First-principles data

Within HSE06@PBE, WTeO6 (No. 99) is found to have a calculated E_g (direct) of 2.920 eV. AgSbSe2 (No. 123) was studied in RPBE, where its atomic volume equals 24.8 Å³/atom.